Formula  Symmetry  System  observed  Functional  Remark  Result
FeVSb  P63/mmc  -  -  GGA-PBEsol  the magnetic order is undecided  maximum local magnetic moment 0.85 μ_B; J_s 0.00 T; magnitude of the spin polarization at the Fermi level 0.0 %; magnetic energy difference ΔE = E_other − E_FM (lowest-energy other order) -6 meV per magnetic atom
rock-salt NaCl  Fm-3m  -  density = 2.17 g/cm³ (halite, from specific gravity), cohesive energy = 153 kcal/mol (six-coordinate structure)  GGA-PBE  -  theoretical density 2.10 g/cm3; E_compound − E_competing phases -657 meV per atom; atomization energy per atom 3.10 eV atom⁻¹
C4H2P2OCl4  P-421m  -  -  r2SCAN+D4  -  theoretical density 1.78 g/cm3; E_compound − E_competing phases 286 meV per atom
BeB  R-3m  -  -  GGA-PBE  -  ΔE_f 0.17 eV atom⁻¹
SnPbCs2  Cc  -  -  r2SCAN+rVV10  -  theoretical density 5.14 g/cm3; E_compound − E_competing phases 18 meV per atom; atomization energy per atom 2.44 eV atom⁻¹
ReBaN3  Cmcm  spin polarization neglected  -  GGA-PBE  -  calculated E_gap 0.41 eV
PtKCsP2  Cmcm  -  -  r2SCAN meta-GGA  -  net magnetic moment μ 0.00 μB/atom
Mn5O8  R-3m  -  Mn5O8 (phase not stated): density = 4.85 g/cm³ (293 K)  r2SCAN+U  -  theoretical density 4.81 g/cm3
NOCl3  P21/m  -  -  r2SCAN+D4  -  net magnetic moment μ 0.00 μB/atom
Be2Pt6GdCs  P6/mmm  -  -  r2SCAN meta-GGA  -  volume per atom 22.0 Å³/atom
BeLiBO3  P-1  -  -  AFQMC on cohesion (against r2SCAN)  -  ΔE_coh (AFQMC − DFT) -0.05 eV atom⁻¹
Na2CuP4O12  C2/c  -  -  r2SCAN meta-GGA  -  theoretical density 2.91 g/cm3; E_compound − E_competing phases -4 meV per atom; atomization energy per atom 5.03 eV atom⁻¹
Be2Os3Ta3Si  P-62m  -  -  r2SCAN meta-GGA  -  volume per atom 13.5 Å³/atom
perovskite MnRbF3  Pm-3m  -  -  r2SCANh  -  calculated E_gap 4.97 eV
OsLaSbO  P4/nmm  -  -  r2SCAN meta-GGA  -  net magnetic moment μ 0.00 μB/atom
MgSe2  Pnnm  -  -  r2SCAN+rVV10  -  net magnetic moment μ 0.00 μB/atom